Calculated properties

DFT-PBE gives YFe4Si2 (Pnnm) a magnetization M of 0.0 μ_B/atom.